DFT results

Crystal & System & Method & Remark & Result \\
\hline
rutile MgF$_2$ & phosphorus interstitial defect & HSE06 hybrid DFT & a lower state may be missing; a further charge may be stable; this method missed its lab check & maximum stable charge state 5 e; q$_{min}$ (lowest stable charge state) -3 e \\
amorphous SiO$_2$ film surface with an areal OH density of 4.1/nm² & SiH4 adsorbed, 1.45 nm² surface unit cell & r²SCAN+rVV10 & one patch of a glass that a learned potential made; the slab has a lower form & difference in cell dipole moment, after minus before adsorption (positive if its positive end points outward) 0.02 e Å; zero-point vibrational energy correction to E$_{ads}$ 0.04 eV; harmonic entropy change of adsorption, ΔS$_{ads}$(250 °C, 1 bar) -110 J/(mol K) \\
clean (110) facet of W & reaction HfCp(NMe2)3 → C11H22HfN3* + H* (by C-H scission; HfCp(NMe2)3 = (cyclopentadienyl)tris(dimethylamido)hafnium) at a full inhibitor layer of butanal (bound by butanal → C4H7O* + ½ H2; 4.0 per nm²), at a gas pressure of 10 Pa, in a 1.48 nm² simulation cell & transition-state theory on r²SCAN+rVV10 & not checked against measurements; with estimated vibrations & Arrhenius activation energy of the surface reaction starting from the adsorbed state at 250 °C 1.79 eV; log10 of the frequency factor for reaction of the adsorbed molecule in s⁻¹ at 250 °C 8.2; log10 k$_{fwd}$ (k$_{fwd}$ in s⁻¹, adsorbed reactant) at 250 °C -9.1; decadic logarithm of the reaction probability per incident molecule at 250 °C -22.5 \\
hydroxylated monoclinic HfO2(-111), with 2.3 terminal OH and 2.3 bridging OH per nm² & reaction O-H* + MoCl5 → O-MoCl4* + HCl (first ligand exchange), 1.31 nm² cell & rev-vdW-DF2//r²SCAN+rVV10 & not checked against measurements; other bonds change too & E$_{rxn}$ (separated products vs. separated reactants) -1.20 eV \\
S adsorbed on clean RuAl(110), coverage 12.0 nm⁻² & reaction S(g) → S(surface), surface unit cell of 1.00 nm² & r²SCAN+rVV10 & this method missed its lab check; a rebuilt layer, which a real surface needn't reach; r2SCAN+rVV10's magnetism here may be an artefact & mean energy of reaction for building up this coverage from zero -4.75 eV \\
0°-aligned heterobilayer with a WSe$_2$ bottom layer, a MoSe$_2$ top layer and the stacking sequence AbA BcB & stacking written bottom first, anions in caps, coherently strained layers, applied E$_z$ = D/ε_0 with +z up the layer normal, fixed geometry & HSE06 on r²SCAN+rVV10 geometries & not checked against measurements & α$_⊥$/(ε_0A) (electronic polarizability normalized by area A, slope of potential step vs. field) 11.02 angstrom \\
Pt(111) without adsorbates & one impact of a neutral 4 eV Xe atom, θ$_i$ = 45° from the normal, impact parameters b$_1$ = 0.94 Å and b$_2$ = 1.90 Å (both top-layer Pt), T$_s$ = 0 K, depth = 0 at the topmost host atom, negative above & r²SCAN molecular dynamics & one trajectory, not a mean & depth of the impinging particle after 1.3 fs of simulation time -4.24 angstrom; depth of the impinging particle after 27.2 fs of simulation time -3.79 angstrom; depth of the impinging particle after 53.6 fs of simulation time -3.33 angstrom; depth of the impinging particle after 80.1 fs of simulation time -2.86 angstrom; depth of the impinging particle after 107.3 fs of simulation time -2.42 angstrom; depth of the impinging particle after 125.1 fs of simulation time -2.21 angstrom \\
gas-phase dissociation SnCl2(NMe2)2 → SnCl2(NMe2) + NMe2 & - & r²SCAN-D4//ωB97X-D3(BJ) & not checked against measurements & dissociation energy at 0 K 1.72 eV \\
gas-phase reaction SiEtCl3 → SiCl3 + Et & - & PBE0-D3(BJ) & - & bond dissociation enthalpy at 298 K 362.2 kJ/mol; ΔS$_{rxn}$ at 298 K and 1 bar 189 J/(mol K) \\
amorphous In-Ga-Zn-O (In:Ga:Zn = 3:1:2) & In atom (bonded to 5 O at 2.02 to 2.27 Å), pristine structure from quench run 6 & r²SCAN with semicore states & such values missed their lab check, which had only other elements; a learned potential made the glass & ¹¹⁵In quadrupole coupling C_Q (eQV_zz/h) -344 MHz \\
the reaction Si2Cl6* → SiCl2SiCl3* + Cl* on Si-terminated C49-TiSi2(021) (axes a < c < b) & - & harmonic transition-state theory on RPBE//rev-vdW-DF2 & - & log10 k$_b$ (s⁻¹ per site, unit coverages) at 300 °C -0.9; log10 of the reactive sticking probability at 300 °C -16.4 \\
atomic F on the unpassivated (001) facet of m-ZrO$_2$ & 0.93 adsorbates per nm² & r²SCAN+rVV10 & the surface is metastable, as it has a lower form; a bond of the surface opens & Q$_{Bader}$(adsorbate), net -0.76 e; adsorption-induced vacuum level shift 0.28 eV; magnitude of the net Hirshfeld spin moment on the adsorbate 0.00 μB \\
Cl⁻ formation from gaseous SiCl(NH$_2$) by electron-induced ion-pair dissociation, leaving Si(NH$_2$)⁺ & - & ωB97M-V//ωB97X-D3(BJ) & not checked against measurements & 0 K thermochemical threshold energy 7.65 eV \\
the gas-phase dissociative electron attachment e⁻ + GaH2Br → GaHBr + H⁻ & - & B2GP-PLYP-D3(BJ)//ωB97X-D3(BJ) & not checked against measurements & 0 K thermochemical threshold energy 2.70 eV \\
clean GaAs(001)-β2(2×4) & reaction SiH4(g) → SiH3* + H* (dissociative adsorption; SiH3 goes to the As atom and H to the Ga atom) at a threefold atom at the trench's edge and the dimer atom that it bears (bare Ga and bare As), 2.55 nm² cell & transition-state theory on rev-vdW-DF2//r²SCAN+rVV10 & r2SCAN+rVV10 missed its lab check on barriers & log10(rate/s⁻¹) per free site from the gas at 1 Torr, 400 °C -3.7; log10(rate/s⁻¹) per free site from the gas at 1 Torr, 550 °C -2.4; log10(rate/s⁻¹) per free site from the gas at 1 Torr, 700 °C -1.5; log10 of the surface reaction rate constant in s⁻¹, starting from the adsorbed state, at 400 °C 3.4; log10 of the surface reaction rate constant in s⁻¹, starting from the adsorbed state, at 550 °C 4.9; log10 of the surface reaction rate constant in s⁻¹, starting from the adsorbed state, at 700 °C 5.9 \\
one Mo atom on free-standing monolayer 1T-PtS2 with two S vacancies, one in each face and as close as they can be & - & rev-vdW-DF2 on r²SCAN+rVV10 geometries & not checked against measurements; the empty opening is metastable; assumes that the spin changes freely; leaving the opening costs more; a lower state that displaces an atom of the sheet isn't counted & barrier to cross the sheet from its most stable binding site 1.01 eV \\